Calculated properties

methylated amorphous SiO2 (a model of SiOCH), with 2.8 Si-CH3 and 1.4 OH per nm², reaction O-H* + WCl5 → O-WCl4* + HCl, 1.45 nm² cell, gas at 10 Pa by transition-state theory on r2SCAN+rVV10 (remark: this method missed its lab check on sticking probabilities; one patch of a glass that a learned potential made; the slab may have a lower form) -> lg(r_net / s⁻¹) per site, competing pathways excluded, T = 150 °C 2.6, lg(r_net / s⁻¹) per site, competing pathways excluded, T = 250 °C 1.8, lg(r_net / s⁻¹) per site, competing pathways excluded, T = 350 °C 1.3, lg(r_net / s⁻¹) per site, competing pathways excluded, T = 450 °C 1.0
polar orthorhombic (Pca21) ZrO2 with Mg on 3.12% of the cation sites and compensating vacancies on 1.56% of the O sites, (001) film at +3% biaxial strain, one quasi-random Zr31MgO63 cell, single domain, axis 1 the long one and 3 along the polarization as counted from fluorite by r²SCAN (remark: not checked against measurements) -> elastic stiffness C44 68 GPa, elastic stiffness C55 16 GPa, elastic stiffness C66 67 GPa